Compound & Method & Remark & Thermodynamic threshold (T = 0 K) [eV] \\
\hline
gas-phase reaction e + Zn(OH) → Zn⁺ + OH + 2e & ωB97M-V//ωB97X-D3(BJ) & not checked against measurements & 11.17 \\
gas-phase dissociative electron attachment e⁻ + MoO2Cl2(SMe2) → MoO2Cl2⁻ + Me2S & PBE0-D3(BJ)//ωB97X-D3(BJ) & not checked against measurements & -1.98 \\